According to r2SCAN shifted to the HSE06 gap, Cu2InO4 in I4_1/a, #88 has a theoretical blueshift of the absorption onset from the bandgap of 0.10 eV, an optical absorption edge at 10 μm⁻¹ (direct transitions only) of 1.88 eV, a direct contribution to the absorption coefficient at 589 nm of 34 per μm and a η_max of an ideal 0.5 μm thick solar cell (direct transitions only) of 23.7 %.
At the r2SCAN shifted to the HSE06 gap + SOC level, Fr2Mg2Po3 in C2/m, #12 shows a theoretical blueshift of the absorption onset from the bandgap of 0.27 eV, an optical absorption edge at 10 μm⁻¹ (direct transitions only) of 2.68 eV, a direct contribution to the absorption coefficient at 589 nm of 4.5 per μm and a η_max of an ideal 0.5 μm thick solar cell (direct transitions only) of 23.8 %.
At the r2SCAN shifted to the HSE06 gap level, NdTbCu2O2Te2 in P4mm (remark: 4f levels left out) shows a theoretical blueshift of the absorption onset from the bandgap of 0.63 eV, an optical absorption edge at 10 μm⁻¹ (direct transitions only) of 3.14 eV, a direct contribution to the absorption coefficient at 589 nm of 0.00 per μm and a η_max of an ideal 0.5 μm thick solar cell (direct transitions only) of 7.1 %.
According to r2SCAN+U shifted to the HSE06 gap, Ba2CaCuNi2F14 in Cc, #9 has a theoretical blueshift of the absorption onset from the bandgap of 0.07 eV, an optical absorption edge at 10 μm⁻¹ (direct transitions only) of 1.31 eV, a direct contribution to the absorption coefficient at 589 nm of 6.8 per μm and a η_max of an ideal 0.5 μm thick solar cell (direct transitions only) of 26.6 %.